Simulation summary

Compound & Space group & Functional & Remark & Formation energy from the elements [eV/atom] \\
\hline
Ti$_{5}$Ge & Cmmm, no. 65 & RPA@r2SCAN & - & -0.26 \\
SrRh$_{2}$S$_{6}$ & P-31m, no. 162 & GGA-PBEsol & - & -0.61 \\
In2STe2 & C2/m & DFT-LDA & doubtful: it includes the strain energy of another functional's geometry & -0.35 \\
Mn$_{2}$CuC & R-3m, no. 166 & optB86b-vdW & doubtful: it includes the strain energy of another functional's geometry & 0.08 \\
MgAgGaTe3 & Cm & PET-MAD-S 1.6 (machine-learned potential) & - & -0.57 \\
Hf$_{8}$NiCu$_{3}$ & P4/mmm, no. 123 & r²SCAN & - & -0.19 \\
ordered ScIr$_{2}$Sn$_{0.5}$Ge$_{0.5}$ & P4/nmm, no. 129 & GGA-PBEsol & - & -0.69 \\
Mg$_{7}$SnO$_{8}$ & R-3m, no. 166 & GGA-PBEsol & - & -2.54 \\
LiC$_{2}$N$_{3}$ & Cmcm, no. 63 & r2SCAN+D3(BJ) & - & -0.16 \\
FeNi2Ga & P4/mmm & DFT-LDA & - & -0.21 \\
Cr$_{2}$Co$_{5}$Ni & I4/mmm, no. 139 & AM05 & doubtful: it includes the strain energy of another functional's geometry & 0.18 \\
ordered NiMo$_{0.75}$W$_{0.25}$Se$_{4}$ & C2, no. 5 & GGA-PBEsol & - & -0.29 \\
TaAsSe & P4/nmm, no. 129 & r²SCAN & - & -0.25 \\
C$_{4}$SO$_{7}$ & R3, no. 146 & HSE & doubtful: it includes the strain energy of another functional's geometry & -0.32 \\
Pb$_{3}$Zn$_{2}$Se$_{2}$Te$_{3}$ & R3m, no. 160 & GGA-PBEsol & - & -0.33 \\
NaHgPbSb & F-43m & GGA-PBEsol & - & -0.18 \\
Fe$_{2}$Co$_{7}$Pd$_{3}$ & Cm, no. 8 & SevenNet-0 (machine-learned potential) & doubtful: it relaxed to a cell whose proportions differ from the given one's by over 8% & 0.03 \\
CaAlBr$_{6}$ & Fm-3m, no. 225 & r2SCAN-L & - & -1.33 \\
LiMgFeO$_{3}$ & Imm2, no. 44 & DFT-LDA & doubtful: it includes the strain energy of another functional's geometry & -2.29 \\
Fe4Pt3Co & C2/m & GGA-PBEsol & - & -0.13 \\
LiPbCoH$_{6}$ & P3m1, no. 156 & RPA@r2SCAN & doubtful: it includes the strain energy of another functional's geometry & 0.07 \\
Sn$_{2}$Pb$_{5}$Si & Pmm2, no. 25 & r²SCAN & - & 0.22 \\
W4Te3 & R-3m & rev-vdW-DF2 & - & 0.63 \\
Cs$_{2}$NaSbO$_{4}$ & I-4, no. 82 & HSE & - & -1.58 \\